Relaxed structures from a DFT study of a Ga vacancy near the interface of Al2SiO5 on GaN(0001)

They can include metastable forms and reference structures, such as a clean host or a free molecule. Learned potentials proposed many of the starting structures, and made any amorphous part.

A periodic cell (Al30Ga74H4N75O76Si15, net moment 3 μB), relaxed in r2SCAN:
274
Lattice="11.4785 0 0 -0.4415 11.47 0 0.5053 -0.5656 23.5528" pbc="T T T"
N 3.591 0.923 0.03
N 7.243 8.606 0.037
N 0.999 10.135 0.037
N 0.472 1.663 0.062
N 2.699 3.963 0.084
N 8.081 5.551 0.071
N 10.289 7.846 0.058
N 9.386 10.872 0.075
Ga 8.463 0.724 0.501
Ga 5.388 1.493 0.497
Ga 7.574 3.731 0.545
Ga 3.642 7.535 0.532
Ga 4.512 4.514 0.576
Ga 1.422 5.295 0.632
Ga 9.883 6.005 0.605
Ga 6.702 6.825 0.611
Ga 5.851 9.832 0.558
Ga 2.823 10.553 0.59
Ga 2.248 2.192 0.691
Ga 10.69 3.004 0.651
Ga 0.591 8.33 0.656
Ga 8.942 9.08 0.717
Ga -0.326 11.378 0.719
N 8.475 0.684 2.483
N 5.401 1.441 2.478
N 7.6 3.736 2.507
N 4.518 4.494 2.545
N 3.624 7.563 2.526
N 5.85 9.875 2.522
N 2.297 2.192 2.616
N 10.693 2.98 2.597
N 1.435 5.295 2.584
N 9.835 6.04 2.56
N 6.731 6.806 2.575
N 0.571 8.331 2.589
N 8.954 9.094 2.631
N 2.762 10.617 2.554
N -0.341 11.377 2.636
Ga 6.718 0.179 3.17
Ga 3.648 0.923 3.196
Ga 8.912 2.467 3.176
Ga 5.838 3.225 3.159
Ga 2.76 3.998 3.197
Ga 11.147 4.769 3.217
Ga 8.048 5.528 3.173
Ga 4.964 6.289 3.157
Ga 1.896 7.062 3.235
Ga 10.281 7.814 3.227
Ga 7.159 8.577 3.198
Ga 4.085 9.339 3.175
Ga 1.009 10.114 3.237
Ga 9.354 10.89 3.227
Ga 0.532 1.7 3.251
N 6.718 0.185 5.134
N 8.929 2.449 5.134
N 5.836 3.22 5.121
N 8.193 5.389 5.082
N 4.777 6.242 5.074
N 7.203 8.771 5.107
N 4.067 9.36 5.143
N 3.631 0.931 5.157
N 0.541 1.696 5.198
N 2.75 3.981 5.158
N 11.164 4.759 5.164
N 1.875 7.068 5.184
N 10.286 7.831 5.177
N 0.992 10.124 5.187
N 9.377 10.889 5.174
Ga 11.58 -0.087 5.834
Ga 8.485 0.677 5.795
Ga 5.389 1.452 5.782
Ga 2.312 2.206 5.815
Ga 10.689 2.979 5.787
Ga 7.587 3.718 5.779
Ga 4.528 4.489 5.79
Ga 1.45 5.274 5.798
Ga 9.841 6.052 5.79
Ga 3.652 7.594 5.817
Ga 0.566 8.347 5.833
Ga 8.952 9.088 5.812
Ga 5.807 9.869 5.807
Ga 2.754 10.624 5.824
N 8.499 0.683 7.747
N 5.38 1.464 7.731
N 10.698 2.977 7.74
N 7.6 3.721 7.724
N 4.501 4.503 7.733
N 1.442 5.275 7.748
N 9.844 6.041 7.726
N 11.57 -0.095 7.801
N 2.305 2.202 7.786
N 3.638 7.571 7.753
N 0.568 8.36 7.788
N 8.941 9.097 7.757
N 5.818 9.879 7.752
N 2.748 10.616 7.791
N 6.701 6.801 7.886
Ga 6.716 0.203 8.349
Ga 8.063 5.524 8.28
Ga 7.157 8.6 8.342
Ga 3.641 0.922 8.417
Ga 0.523 1.697 8.399
Ga 8.94 2.469 8.377
Ga 5.822 3.248 8.373
Ga 2.751 4.001 8.399
Ga 11.159 4.757 8.362
Ga 4.924 6.276 8.394
Ga 1.886 7.059 8.399
Ga 10.277 7.824 8.377
Ga 4.068 9.33 8.441
Ga 9.353 10.87 8.432
Ga 0.991 10.139 8.481
N 8.08 5.542 10.226
N 6.711 0.23 10.272
N 8.949 2.488 10.338
N 5.813 3.264 10.317
N 11.17 4.753 10.314
N 1.896 7.054 10.333
N 10.308 7.813 10.313
N 7.145 8.576 10.299
N 3.638 0.913 10.389
N 0.502 1.691 10.364
N 2.74 4.002 10.368
N 4.927 6.256 10.365
N 4.069 9.299 10.391
N 9.31 10.856 10.413
N 0.979 10.17 10.499
Ga 5.403 1.465 10.945
Ga 2.286 2.203 10.893
Ga 7.599 3.794 10.851
Ga 9.831 6.037 10.854
Ga 6.717 6.776 10.869
Ga 5.845 9.885 10.899
Ga 8.439 0.713 10.968
Ga 10.698 3.005 10.983
Ga 1.434 5.299 10.968
Ga 0.583 8.321 10.956
Ga 8.908 9.016 11.011
Ga 11.486 -0.065 11.057
Ga 4.499 4.506 11.053
Ga 3.639 7.523 11.123
Ga 2.816 10.591 11.127
H 8.999 8.648 12.49
O 6.012 10.359 12.607
O 7.569 3.835 12.7
O 9.791 5.678 12.702
O 6.839 6.412 12.664
O 8.347 1.09 12.837
O 5.452 1.818 12.804
O 2.232 2.09 12.755
O 0.965 8.181 12.767
O 11.086 0.374 12.911
O 11.099 3.159 12.89
O 4.155 4.162 12.921
O 1.186 5.456 12.871
O 3.572 7.08 12.904
O 3.307 10.435 12.893
Al 7.11 2.266 13.412
Al 0.613 1.78 13.521
Al 11.137 4.836 13.493
Al 8.187 5.435 13.502
Al 3.864 2.242 13.61
Al 2.152 6.662 13.799
Al 9.502 0.186 13.889
O 8.136 10.097 14.016
Si 6.448 10.086 14.097
Si 0.551 8.826 14.193
Al 6.344 7.05 14.267
O 1.329 10.215 14.446
Si 2.871 10.798 14.386
Si 4.277 4.768 14.452
O 10.49 8.888 14.477
O 8.12 7.04 14.612
O 5.934 8.656 14.619
O 3.459 0.897 14.654
O 5.563 5.603 14.841
O 8.753 4.484 14.876
Al 8.831 8.636 14.851
O 7.109 2.409 15.082
O 4.089 3.255 15.142
O 2.951 5.518 15.107
O 1.155 7.548 15.093
O 6.471 -0.274 15.16
O 0.785 1.732 15.195
O 11.193 5.251 15.27
O 9.725 0.757 15.469
O 3.55 10.279 15.849
Si 9.759 4.76 16.031
Al 0.096 6.759 16.441
O 8.625 9.234 16.424
Al 1.062 0.828 16.578
Si 6.671 2.446 16.577
Al 5.611 -0.367 16.652
O 5.304 1.528 16.843
Al 3.626 2.407 16.754
O 10.103 3.371 16.855
O 0.758 10.582 16.881
Al 9.491 1.377 17.013
O 1.773 3.519 16.97
Al 2.78 5.053 16.972
O 9.692 6.117 16.959
O 6.608 3.9 17.222
O 2.687 0.984 17.308
O 1.462 6.187 17.426
O 11.154 8.153 17.41
Al 2.655 10.643 17.399
O 7.772 1.61 17.524
Al 11.714 3.248 17.702
O 3.891 6.619 17.693
O 6.709 6.791 17.732
O 4.008 3.893 17.754
Si 8.143 9.707 17.835
O 6.53 10.137 17.757
O 11.308 1.396 17.884
Si 0.387 9.429 17.979
O 9.364 -0.274 18.235
Al 8.43 6.741 18.231
O 2.023 9.063 18.2
O 4.21 10.814 18.219
Si 5.32 6.906 18.523
Al 2.412 7.332 18.452
Al 5.563 4.086 18.597
O 8.438 8.451 18.83
O 11.315 4.109 19.159
Al 5.443 10.071 19.219
O 11.239 10.2 19.216
Al 10.747 0.156 19.255
O 8.822 5.312 19.274
O 4.965 8.311 19.279
Al 7.541 1.726 19.382
O 9.166 2.543 19.436
O 5.383 5.59 19.55
O 6.201 2.816 19.636
Si 9.758 4.09 19.66
O 7.093 0.079 19.961
O 2.069 6.96 20.055
O 10.682 0.901 20.907
O 5.355 10.025 21.083
O 1.748 -0.372 21.3
O 7.669 1.971 21.339
O 1.418 2.564 21.304
O 10.121 3.809 21.288
O 2.332 4.722 21.305
O 9.393 7.301 21.293
O 6.361 7.494 21.34
O 8.047 9.858 21.34
O 4.612 2.607 21.412
O 0.239 8.645 21.447
O 2.933 9.046 21.356
Al 9.438 2.139 21.543
Si 6.243 2.93 21.51
O 6.701 4.473 21.496
Al 5.675 5.872 21.501
O 0.281 6.018 21.466
Si 2.426 6.35 21.495
O 4.057 6.678 21.501
Al 4.612 8.436 21.521
Si 6.76 10.803 21.477
Al 0.463 4.228 21.567
Al 7.936 8.139 21.686
Al 0.833 0.988 21.759
Al 3.052 3.2 21.791
Si 1.524 9.591 21.813
Si 10.878 7.313 21.854
H 4.046 0.36 22.562
H 8.548 4.997 22.603
H 9.896 10.231 22.609
N 7.183 -0.342 23.252
N 9.471 1.931 23.434
N 6.318 2.688 23.413
N 2.319 6.52 23.368
N 11.698 4.166 23.511
N 5.48 5.715 23.526
N 4.634 8.737 23.488

A periodic cell (Al30Ga74H4N75O76Si15, charge +1, net moment 4 μB), relaxed in r2SCAN:
274
Lattice="11.4785 0 0 -0.4415 11.47 0 0.5053 -0.5656 23.5528" pbc="T T T"
N 3.59 0.923 0.025
N 7.243 8.607 0.039
N 1 10.135 0.033
N 0.472 1.665 0.056
N 2.698 3.962 0.076
N 8.079 5.552 0.076
N 10.292 7.847 0.052
N 9.388 10.875 0.069
Ga 8.463 0.724 0.489
Ga 5.386 1.492 0.489
Ga 7.573 3.726 0.53
Ga 3.637 7.539 0.515
Ga 5.849 9.838 0.542
Ga 10.69 3.005 0.637
Ga 4.509 4.508 0.563
Ga 1.421 5.294 0.618
Ga 9.89 6.004 0.586
Ga 6.703 6.829 0.6
Ga 0.592 8.332 0.647
Ga 2.822 10.554 0.579
Ga 2.247 2.192 0.68
Ga 8.949 9.083 0.701
Ga -0.324 11.38 0.708
N 8.475 0.684 2.478
N 5.399 1.443 2.477
N 7.599 3.732 2.5
N 4.514 4.489 2.538
N 9.84 6.041 2.549
N 3.617 7.567 2.518
N 5.846 9.882 2.513
N 2.761 10.618 2.549
N 2.296 2.192 2.609
N 10.693 2.981 2.589
N 1.435 5.295 2.577
N 6.73 6.807 2.594
N 0.569 8.333 2.585
N 8.959 9.098 2.622
N -0.34 11.378 2.63
Ga 5.836 3.225 3.148
Ga 8.06 5.517 3.129
Ga 4.946 6.286 3.118
Ga 6.718 0.186 3.158
Ga 3.646 0.924 3.187
Ga 0.532 1.701 3.24
Ga 8.915 2.464 3.162
Ga 2.755 3.994 3.184
Ga 11.151 4.767 3.202
Ga 1.89 7.063 3.223
Ga 10.282 7.815 3.214
Ga 7.162 8.597 3.158
Ga 4.082 9.341 3.162
Ga 1.009 10.116 3.227
Ga 9.357 10.896 3.213
N 6.72 0.193 5.129
N 8.932 2.45 5.127
N 5.835 3.224 5.118
N 8.239 5.346 5.054
N 4.724 6.228 5.051
N 7.218 8.833 5.082
N 4.067 9.359 5.139
N 3.631 0.932 5.153
N 0.54 1.697 5.191
N 2.744 3.981 5.151
N 11.163 4.756 5.156
N 1.869 7.065 5.177
N 10.283 7.831 5.171
N 0.991 10.124 5.181
N 9.377 10.895 5.166
Ga 11.585 -0.084 5.832
Ga 8.487 0.679 5.795
Ga 5.383 1.452 5.782
Ga 2.309 2.202 5.814
Ga 10.692 2.976 5.787
Ga 7.584 3.687 5.785
Ga 4.513 4.467 5.795
Ga 1.449 5.272 5.798
Ga 9.872 6.056 5.797
Ga 3.627 7.607 5.821
Ga 0.567 8.352 5.832
Ga 8.979 9.103 5.818
Ga 5.79 9.897 5.81
Ga 2.749 10.628 5.822
N 8.498 0.684 7.745
N 5.378 1.467 7.729
N 10.697 2.978 7.738
N 7.598 3.722 7.725
N 4.502 4.506 7.734
N 1.441 5.276 7.745
N 9.843 6.042 7.725
N 5.815 9.881 7.749
N 11.57 -0.095 7.797
N 2.305 2.202 7.783
N 3.639 7.571 7.753
N 0.566 8.36 7.785
N 8.941 9.098 7.756
N 2.747 10.616 7.788
N 6.701 6.802 7.957
Ga 8.084 5.503 8.307
Ga 6.715 0.211 8.355
Ga 3.639 0.922 8.422
Ga 0.523 1.697 8.403
Ga 8.944 2.466 8.385
Ga 5.819 3.246 8.384
Ga 2.746 3.998 8.407
Ga 11.162 4.753 8.37
Ga 4.894 6.269 8.43
Ga 1.879 7.058 8.405
Ga 10.279 7.826 8.386
Ga 7.163 8.631 8.363
Ga 4.063 9.333 8.448
Ga 9.357 10.876 8.438
Ga 0.991 10.141 8.485
N 8.077 5.543 10.237
N 6.709 0.228 10.273
N 8.947 2.488 10.341
N 5.811 3.265 10.322
N 11.168 4.754 10.316
N 1.893 7.053 10.333
N 10.305 7.814 10.316
N 7.14 8.573 10.305
N 3.636 0.912 10.389
N 0.5 1.692 10.363
N 2.739 4.003 10.371
N 4.923 6.255 10.382
N 4.066 9.298 10.393
N 9.308 10.855 10.413
N 0.977 10.171 10.496
Ga 2.284 2.202 10.899
Ga 7.596 3.789 10.865
Ga 9.834 6.039 10.87
Ga 6.713 6.774 10.892
Ga 5.835 9.888 10.909
Ga 8.436 0.711 10.977
Ga 5.4 1.464 10.952
Ga 10.698 3.005 10.992
Ga 1.432 5.299 10.98
Ga 0.582 8.323 10.961
Ga 8.909 9.019 11.017
Ga 11.486 -0.063 11.064
Ga 4.495 4.501 11.071
Ga 3.63 7.527 11.138
Ga 2.811 10.592 11.135
H 8.984 8.638 12.493
O 6.024 10.36 12.61
O 7.569 3.831 12.709
O 9.79 5.675 12.709
O 6.838 6.407 12.677
O 8.349 1.085 12.84
O 5.453 1.816 12.806
O 2.231 2.087 12.756
O 0.961 8.181 12.763
O 11.087 0.373 12.911
O 11.099 3.157 12.891
O 4.154 4.158 12.93
O 1.182 5.452 12.876
O 3.567 7.074 12.909
O 3.313 10.422 12.893
Al 7.11 2.26 13.419
Al 0.614 1.778 13.528
Al 11.134 4.83 13.507
Al 8.188 5.431 13.518
Al 3.863 2.235 13.617
Al 2.154 6.65 13.814
Al 9.505 0.181 13.897
O 8.14 10.09 14.022
Si 6.452 10.082 14.103
Si 0.549 8.822 14.192
Al 6.345 7.045 14.284
O 1.33 10.209 14.444
Si 2.872 10.788 14.388
Si 4.279 4.759 14.464
O 10.488 8.884 14.469
O 3.459 0.886 14.649
O 8.121 7.033 14.622
O 5.932 8.653 14.619
O 5.566 5.594 14.849
O 8.77 4.473 14.879
Al 8.834 8.629 14.863
O 7.114 2.409 15.087
O 4.088 3.246 15.149
O 2.952 5.511 15.115
O 1.154 7.543 15.092
O 6.474 -0.273 15.161
O 0.789 1.739 15.2
O 11.199 5.248 15.28
O 9.731 0.759 15.472
O 3.553 10.273 15.849
Si 9.766 4.758 16.044
Al 0.096 6.76 16.446
O 8.626 9.226 16.435
Al 1.067 0.837 16.584
Si 6.677 2.446 16.582
Al 5.613 -0.369 16.653
O 5.311 1.528 16.849
Al 3.634 2.407 16.768
O 10.108 3.377 16.879
O 0.758 10.589 16.88
Al 9.498 1.375 17.018
O 1.772 3.519 16.992
Al 2.778 5.051 16.983
O 9.693 6.12 16.963
O 6.616 3.902 17.223
O 2.693 0.986 17.31
O 1.462 6.189 17.431
O 11.153 8.159 17.405
Al 2.656 10.644 17.398
O 7.78 1.613 17.529
Al 0.238 3.251 17.73
O 3.893 6.623 17.696
O 6.708 6.798 17.731
O 4.014 3.897 17.758
Si 8.143 9.707 17.843
O 6.53 10.135 17.758
O 11.31 1.398 17.894
Si 0.388 9.433 17.975
O 9.365 -0.274 18.237
Al 8.429 6.747 18.231
O 2.023 9.066 18.198
O 4.211 10.815 18.218
Al 2.412 7.338 18.45
Si 5.32 6.911 18.523
Al 5.57 4.092 18.596
O 8.434 8.454 18.843
O 11.319 4.109 19.195
Al 5.443 10.075 19.219
O 11.241 10.197 19.218
Al 10.749 0.152 19.257
O 8.817 5.316 19.275
O 4.964 8.311 19.293
Al 7.542 1.725 19.381
O 9.163 2.546 19.454
O 6.206 2.821 19.639
O 5.389 5.594 19.552
Si 9.749 4.096 19.672
O 7.095 0.077 19.957
O 2.076 6.966 20.053
O 10.682 0.9 20.909
O 5.356 10.029 21.085
O 1.752 -0.369 21.298
O 7.663 1.961 21.344
O 1.417 2.563 21.295
O 10.105 3.82 21.302
O 2.334 4.721 21.296
O 9.395 7.297 21.294
O 6.363 7.493 21.343
O 8.05 9.862 21.346
O 4.611 2.599 21.41
O 0.239 8.648 21.443
O 2.935 9.046 21.355
Al 9.435 2.139 21.532
Si 6.24 2.925 21.503
Al 0.461 4.227 21.538
O 6.696 4.471 21.505
Al 5.676 5.872 21.484
O 0.29 6.021 21.462
Si 2.424 6.348 21.49
O 4.059 6.674 21.509
Al 4.614 8.435 21.505
Si 6.761 10.808 21.474
Al 7.939 8.141 21.676
Al 0.833 0.989 21.752
Al 3.05 3.198 21.779
Si 10.883 7.315 21.845
Si 1.526 9.592 21.806
H 4.046 0.36 22.557
H 8.544 5 22.608
H 9.898 10.236 22.602
N 7.183 -0.342 23.253
N 9.47 1.931 23.429
N 6.316 2.686 23.412
N 2.317 6.519 23.365
N 11.7 4.166 23.498
N 5.482 5.716 23.538
N 4.633 8.739 23.482

A periodic cell (Al30Ga74H4N75O76Si15, charge +4, net moment 1 μB), relaxed in r2SCAN:
274
Lattice="11.4785 0 0 -0.4415 11.47 0 0.5053 -0.5656 23.5528" pbc="T T T"
N 3.577 0.917 0.046
N 0.443 1.658 0.064
N 2.662 3.941 0.073
N 8.066 5.536 0.057
N 10.274 7.832 0.071
N 0.99 10.13 0.055
N 9.368 10.862 0.097
Ga 8.453 0.729 0.49
Ga 5.379 1.464 0.498
N 4.925 6.265 0.511
Ga 6.736 6.844 0.526
Ga 3.56 7.568 0.472
Ga 10.668 3.006 0.631
Ga 7.549 3.73 0.551
Ga 4.454 4.42 0.561
Ga 1.394 5.284 0.605
Ga 9.867 5.991 0.608
Ga 5.87 9.822 0.561
Ga 2.805 10.561 0.595
Ga 2.214 2.17 0.68
Ga 0.57 8.331 0.654
Ga 8.925 9.072 0.719
Ga -0.343 11.373 0.713
N 8.46 0.696 2.495
N 5.402 1.413 2.501
Ga 4.905 6.276 2.507
N 2.265 2.174 2.618
N 10.668 2.979 2.595
N 7.581 3.777 2.571
N 4.464 4.417 2.622
N 1.4 5.288 2.583
N 9.79 6.037 2.606
N 6.739 6.811 2.576
N 3.542 7.607 2.584
N 0.54 8.333 2.596
N 5.865 9.83 2.58
N 2.754 10.62 2.568
N -0.363 11.364 2.641
N 8.912 9.087 2.671
Ga 5.825 3.199 3.15
Ga 6.724 0.155 3.167
Ga 3.634 0.926 3.182
Ga 0.498 1.689 3.232
Ga 8.894 2.48 3.173
Ga 2.699 3.975 3.178
Ga 11.117 4.758 3.203
Ga 8.003 5.573 3.185
Ga 1.846 7.052 3.217
Ga 10.266 7.82 3.218
Ga 7.152 8.518 3.218
Ga 4.071 9.344 3.16
Ga 0.996 10.115 3.225
Ga 9.334 10.897 3.213
N 6.75 0.081 5.146
N 8.876 2.531 5.146
N 5.849 3.196 5.129
N 4.096 9.351 5.145
N 3.638 0.945 5.157
N 0.496 1.691 5.191
N 2.683 3.974 5.154
N 11.101 4.771 5.164
N 1.845 7.039 5.182
N 10.296 7.848 5.175
N 1 10.13 5.187
N 9.337 10.882 5.173
N 7.899 5.842 5.328
N 7.208 8.242 5.337
Ga 11.562 -0.093 5.843
Ga 8.483 0.707 5.811
Ga 5.42 1.357 5.793
Ga 2.252 2.156 5.827
Ga 10.662 2.984 5.805
Ga 7.551 3.779 5.829
Ga 1.394 5.26 5.826
Ga 9.878 6.099 5.825
Ga 9.006 9.102 5.842
Ga 2.741 10.668 5.838
Ga 4.4 4.124 5.856
N 7.122 6.916 5.928
Ga 3.389 7.799 5.891
Ga 0.539 8.378 5.851
Ga 5.835 9.784 5.85
N 6.884 6.844 7.343
N 8.514 0.695 7.749
N 5.399 1.457 7.725
N 10.707 2.979 7.744
N 7.614 3.743 7.738
N 4.522 4.5 7.692
N 9.886 6.059 7.737
N 3.668 7.568 7.726
N 11.588 -0.095 7.799
N 2.319 2.202 7.782
N 1.45 5.273 7.752
N 0.6 8.366 7.79
N 8.987 9.11 7.762
N 5.845 9.863 7.758
N 2.769 10.613 7.79
Ga 8.127 5.518 8.283
Ga 4.937 6.265 8.325
Ga 7.214 8.627 8.33
Ga 6.744 0.207 8.371
Ga 3.654 0.923 8.442
Ga 0.529 1.696 8.424
Ga 8.961 2.469 8.408
Ga 5.855 3.225 8.402
Ga 2.731 3.994 8.433
Ga 11.173 4.743 8.398
Ga 1.874 7.042 8.433
Ga 10.315 7.839 8.421
Ga 4.091 9.356 8.474
Ga 1.008 10.15 8.514
Ga 9.378 10.894 8.461
N 8.077 5.564 10.185
N 7.152 8.546 10.233
N 6.724 0.223 10.274
N 8.956 2.492 10.348
N 5.824 3.264 10.311
N 11.176 4.753 10.32
N 4.974 6.261 10.257
N 1.909 7.05 10.331
N 10.328 7.822 10.337
N 3.652 0.913 10.391
N 0.511 1.692 10.368
N 2.753 4.009 10.366
N 4.081 9.297 10.392
N 9.32 10.854 10.417
N 0.996 10.173 10.508
Ga 2.295 2.201 10.911
Ga 7.61 3.803 10.861
Ga 9.842 6.043 10.872
Ga 6.734 6.78 10.885
Ga 5.864 9.874 10.897
Ga 8.451 0.708 10.999
Ga 5.417 1.457 10.963
Ga 10.707 3.003 11.015
Ga 4.517 4.513 11.049
Ga 1.437 5.297 10.999
Ga 0.606 8.328 10.991
Ga 8.909 9.02 11.017
Ga 11.496 -0.063 11.09
Ga 3.658 7.516 11.1
Ga 2.827 10.595 11.163
H 8.892 8.637 12.488
O 6.097 10.315 12.589
O 7.572 3.836 12.696
O 9.783 5.666 12.69
O 6.827 6.404 12.653
O 8.371 1.078 12.845
O 5.477 1.809 12.802
O 2.247 2.078 12.755
O 3.587 7.014 12.846
O 1.016 8.184 12.78
O 11.095 0.37 12.917
O 11.114 3.155 12.892
O 4.178 4.16 12.884
O 1.166 5.465 12.864
O 3.349 10.442 12.907
Al 7.135 2.259 13.417
Al 0.626 1.775 13.539
Al 11.126 4.83 13.516
Al 8.19 5.433 13.522
Al 3.882 2.228 13.605
Al 2.153 6.671 13.783
Al 9.517 0.174 13.925
Si 6.464 10.069 14.109
O 8.153 10.085 14.074
Si 0.566 8.833 14.208
Al 6.347 7.048 14.277
Si 4.28 4.769 14.422
O 10.496 8.875 14.45
O 1.339 10.227 14.438
Si 2.884 10.801 14.403
O 8.124 7.029 14.594
O 5.921 8.648 14.624
O 3.48 0.902 14.667
O 5.567 5.593 14.824
O 8.804 4.465 14.86
Al 8.849 8.615 14.887
O 6.457 -0.276 15.142
O 7.176 2.374 15.083
O 4.098 3.256 15.107
O 2.939 5.505 15.059
O 1.173 7.556 15.099
O 0.799 1.728 15.203
O 11.212 5.254 15.278
O 9.747 0.75 15.5
O 3.553 10.277 15.859
Si 9.781 4.759 16.041
Al 0.099 6.771 16.445
O 8.638 9.139 16.488
Al 5.608 -0.362 16.643
Al 1.053 0.848 16.605
Si 6.701 2.432 16.562
Al 3.637 2.38 16.703
O 5.323 1.534 16.827
O 10.1 3.401 16.917
Al 2.733 5.033 16.909
O 9.703 6.134 16.945
O 0.75 10.595 16.896
Al 9.494 1.358 17.044
O 1.724 3.523 16.973
O 6.628 3.901 17.173
O 2.691 0.994 17.309
O 1.459 6.185 17.425
O 11.159 8.159 17.426
Al 2.65 10.655 17.405
O 3.892 6.667 17.539
O 7.778 1.626 17.561
O 6.744 6.853 17.559
O 3.986 3.896 17.683
Al 11.702 3.264 17.766
O 6.543 10.165 17.767
O 11.296 1.407 17.923
Si 8.143 9.699 17.867
Si 0.39 9.438 17.993
O 9.37 -0.289 18.244
Al 8.437 6.779 18.167
O 2.028 9.074 18.209
O 4.212 10.834 18.217
Si 5.331 6.979 18.292
Al 2.44 7.343 18.397
Al 5.536 4.078 18.488
O 8.386 8.448 18.901
O 11.317 4.128 19.249
O 4.987 8.298 19.181
Al 5.428 10.055 19.192
O 11.247 10.198 19.244
Al 10.743 0.146 19.273
O 8.779 5.343 19.259
O 5.404 5.646 19.338
Al 7.511 1.793 19.404
O 9.149 2.577 19.485
O 6.171 2.917 19.655
Si 9.724 4.134 19.675
O 7.106 0.15 20.02
O 2.207 6.939 20.017
O 10.652 0.91 20.925
Al 5.64 5.955 21.062
O 5.378 9.993 21.054
O 1.758 -0.368 21.326
O 1.386 2.556 21.297
O 10.072 3.878 21.318
O 2.357 4.697 21.291
O 9.418 7.254 21.299
O 6.371 7.503 21.316
O 8.07 9.876 21.348
O 7.627 2.11 21.364
O 4.57 2.456 21.435
O 2.936 9.019 21.397
Al 9.41 2.181 21.525
Si 6.151 2.94 21.514
Al 0.452 4.224 21.485
O 0.379 6.053 21.466
Si 2.406 6.326 21.479
O 0.241 8.649 21.462
Si 6.765 10.798 21.47
O 4.095 6.639 21.607
Al 7.97 8.148 21.603
Al 4.61 8.449 21.572
O 6.359 4.541 21.653
Al 0.805 0.98 21.753
Al 3.032 3.153 21.765
Si 1.525 9.594 21.823
Si 10.9 7.309 21.857
H 4.039 0.369 22.577
H 8.604 4.966 22.588
H 9.868 10.219 22.629
N 7.175 -0.359 23.262
N 9.439 1.941 23.442
N 2.29 6.514 23.369
N 6.293 2.667 23.456
N 11.674 4.17 23.495
N 7.749 8.044 23.548
N 4.639 8.752 23.519
